Computed values

| Formula | Symmetry | Case | Functional | Remark | Result |
|---|---|---|---|---|---|
| Nb₂PtAl₃ | Cmmm, #65 | +1% biaxial strain in the (001) plane | DFT (PBEsol) | - | mean density of states in a window of roughly ±0.2 eV centred on E_F 0.367 states/eV per atom; E_strain 2.636 meV/atom; average of the two in-plane principal stresses (tension taken as positive) 2.505 GPa |
| Sc4RuAg3 | P4/mmm | - | hybrid DFT (HSE06) | - | mean density of states in a window of roughly ±0.2 eV centred on E_F 0.585 states/eV per atom |
| CoNi₂Zn₃ | P4/mmm, #123 | - | PBEsol+SOC | - | mean density of states in a window of roughly ±0.2 eV centred on E_F 0.515 states/eV per atom |
| CaMgAu₂Si | I4̄m2, #119 | - | hybrid DFT (HSE06) | - | mean density of states in a window of roughly ±0.2 eV centred on E_F 0.431 states/eV per atom |
| VMo3N4 | P-6m2 | - | hybrid DFT (HSE06) | - | mean density of states in a window of roughly ±0.2 eV centred on E_F 0.285 states/eV per atom |
| FeNi₂HgN | P4/mmm, #123 | - | LAK | - | mean density of states in a window of roughly ±0.2 eV centred on E_F 0.377 states/eV per atom; spin polarisation in the vicinity of the Fermi level -19.97 %; largest atomic spin magnetic moment 2.885 μB |
| SrAu₂ZnGa | I4̄m2, #119 | - | r2SCAN+D3(BJ) | - | mean density of states in a window of roughly ±0.2 eV centred on E_F 0.436 states/eV per atom |
| MoRuAg | I4mm, #107 | - | hybrid DFT (HSE06) | - | mean density of states in a window of roughly ±0.2 eV centred on E_F 0.578 states/eV per atom; Fermi velocity averaged over the Fermi surface 5.314 10⁵ m/s; shear modulus (VRH average) 80.75 GPa; Young's modulus (Voigt–Reuss–Hill average) 208.3 GPa; second-order elastic constant C11 297.9 GPa; second-order elastic constant C12 96.45 GPa |
| TiRhAl₂ | P4/mmm, #123 | on the lattice of TiAgAl2 | DFT (PBEsol) | - | mean density of states in a window of roughly ±0.2 eV centred on E_F 0.679 states/eV per atom; Fermi velocity averaged over the Fermi surface 3.517 10⁵ m/s |
| SrZrNi₂ | P4/mmm, #123 | - | DFT (PBEsol) | - | mean density of states in a window of roughly ±0.2 eV centred on E_F 0.659 states/eV per atom; Fermi velocity averaged over the Fermi surface 3.644 10⁵ m/s; shear modulus (VRH average) 36.01 GPa; Young's modulus (Voigt–Reuss–Hill average) 93.16 GPa; second-order elastic constant C11 143.3 GPa; second-order elastic constant C12 50.47 GPa |
| Pd₂Ni₃Sn₂ | R3̄m, #166 | - | DFT (r2SCAN) | - | mean density of states in a window of roughly ±0.2 eV centred on E_F 0.576 states/eV per atom |
| Zr₃RhSi₃Ge₂ | P6̄2m, #189 | on the lattice of Zr3RhGa3Ge2 | HSEsol+SOC | - | mean density of states in a window of roughly ±0.2 eV centred on E_F 0.483 states/eV per atom |
| vulcanite CuTe | - | - | HSE12s+SOC | doubtful | mean density of states in a window of roughly ±0.2 eV centred on E_F 0.271 states/eV per atom |
| GeSi₇C₂ | R3m, #160 | at 2 GPa | hybrid DFT (HSE06) | - | mean density of states in a window of roughly ±0.2 eV centred on E_F 0.041 states/eV per atom |
| Ta2NbV3C3 | P3m1 | - | r2SCAN+D3(BJ)-ATM | doubtful: the average over energy may be far from the value at the Fermi level itself, and can even change the other way | mean density of states in a window of roughly ±0.2 eV centred on E_F 0.342 states/eV per atom |
| RuAgZn₂ | Fm3̄m, #225 | - | DFT (r2SCAN) | - | mean density of states in a window of roughly ±0.2 eV centred on E_F 0.336 states/eV per atom; Fermi velocity averaged over the Fermi surface 5.742 10⁵ m/s; ħω_p (directional average) 4.908 eV; product of resistivity and electron mean free path, averaged over directions 15.11 10⁻¹⁶ Ω m² |
| NbZr₂C | Cmcm, #63 | +1% biaxial strain in the (010) plane | mBEEF | - | mean density of states in a window of roughly ±0.2 eV centred on E_F 0.827 states/eV per atom |
| Ga₂PSb | R3m, #160 | +1.2% uniaxial strain along [0001] | DFT (PBEsol) | - | mean density of states in a window of roughly ±0.2 eV centred on E_F 0.043 states/eV per atom; E_strain 1.311 meV/atom; uniaxial stress (+ tensile, − compressive) 1.448 GPa |
| Li₂NaZnF₆ | I4/m, #87 | - | DFT (r2SCAN) | doubtful: the average over energy may be far from the value at the Fermi level itself, and can even change the other way | mean density of states in a window of roughly ±0.2 eV centred on E_F 0.860 states/eV per atom |
| Ni₄Au | R3̄m, #166 | at 6 GPa | DFT (r2SCAN) | - | mean density of states in a window of roughly ±0.2 eV centred on E_F 1.111 states/eV per atom; spin polarisation in the vicinity of the Fermi level -74.13 %; largest atomic spin magnetic moment 0.837 μB |
| PtGeSi | F4̄3m, #216 | - | DFT (PBEsol) | - | mean density of states in a window of roughly ±0.2 eV centred on E_F 0.421 states/eV per atom; Fermi velocity averaged over the Fermi surface 8.664 10⁵ m/s; ħω_p (directional average) 7.344 eV; product of resistivity and electron mean free path, averaged over directions 8.743 10⁻¹⁶ Ω m² |
| Ti₃Ir₂Pt | P4/mmm, #123 | +2.4% biaxial strain in the (001) plane | revTPSS | - | mean density of states in a window of roughly ±0.2 eV centred on E_F 1.082 states/eV per atom; E_strain 15.61 meV/atom; average of the two in-plane principal stresses (tension taken as positive) 5.597 GPa |
| Ag₂Cu | P6₃/mmc, #194 | on the lattice of Pt2Cu | LDA+SOC | - | mean density of states in a window of roughly ±0.2 eV centred on E_F 0.265 states/eV per atom |
| ZrZnCuIn | F4̄3m, #216 | - | AM05 | - | mean density of states in a window of roughly ±0.2 eV centred on E_F 0.371 states/eV per atom; Fermi velocity averaged over the Fermi surface 4.469 10⁵ m/s |
| MnFeZn₄ | P4/mmm, #123 | +1.6% uniaxial strain along [100], other dimensions held | DFT (r2SCAN) | - | mean density of states in a window of roughly ±0.2 eV centred on E_F 0.432 states/eV per atom; spin polarisation in the vicinity of the Fermi level -44.80 %; largest atomic spin magnetic moment 3.929 μB; E_strain 1.852 meV/atom; uniaxial stress (+ tensile, − compressive) 2.858 GPa |
| HfCuGe | P6₃/mmc, #194 | - | DFT (PBEsol) | - | mean density of states in a window of roughly ±0.2 eV centred on E_F 0.330 states/eV per atom |
| HfWPtS₆ | P3m1, #156 | - | DFT (LDA) | - | mean density of states in a window of roughly ±0.2 eV centred on E_F 0.193 states/eV per atom |
| Ga₃NPAs | P3m1, #156 | at 10 GPa | DFT (PBEsol) | - | mean density of states in a window of roughly ±0.2 eV centred on E_F 0.082 states/eV per atom; ħω_p (directional average) 1.695 eV; Drude ħω_p (ab-plane component) 1.883 eV; product of resistivity and electron mean free path, averaged over directions 85.63 10⁻¹⁶ Ω m²; ρλ perpendicular to the c-axis 70.94 10⁻¹⁶ Ω m² |
| Ga₃Al₂N₄P | R3m, #160 | - | optB88-vdW | - | mean density of states in a window of roughly ±0.2 eV centred on E_F 0.069 states/eV per atom |
| Pb₂CaSbBr₂Cl | P4/mmm, #123 | - | hybrid DFT (HSE06) | - | mean density of states in a window of roughly ±0.2 eV centred on E_F 0.087 states/eV per atom; shear modulus (VRH average) 14.44 GPa; Young's modulus (Voigt–Reuss–Hill average) 37.72 GPa; second-order elastic constant C11 71.21 GPa; second-order elastic constant C12 16.15 GPa; second-order elastic constant C13 11.66 GPa |
| Mg3Ir2RuIn3 | P-62m | - | WC | - | mean density of states in a window of roughly ±0.2 eV centred on E_F 0.668 states/eV per atom |
| La₂PtPdP₂ | P6̄m2, #187 | - | BLYP | - | mean density of states in a window of roughly ±0.2 eV centred on E_F 0.271 states/eV per atom |